DFT results

- L12 ZrRh3 (Pm-3m), r2SCAN-relaxed structure: LAK + Boltzmann transport with a constant mean free path (remark: the same calculation in r2SCAN missed its lab check) apparent carrier concentration from the magnitude of the mean Hall coefficient at 295 K 5.81 ×10²² cm⁻³, carrier Hall mobility normalised to a mean free path of 1 nm at 295 K 1.45 cm²/(V s)
- (0001)-oriented β-Si3N4 with 6.0 NH2 and 6.0 NH surface species per nm², band of the rock of CH3 bonded to Si (2 modes per cell) at the reacting site after the step N-H* + SiMe2(NMe2)2 → N-SiMe(NMe2)2* + CH4, simulation cell of 1.5 nm²: DFT (PBEsol) (remark: not checked against measurements; the product may have lower forms) IR band intensity per simulation cell (electric field along the surface normal) 15 km/mol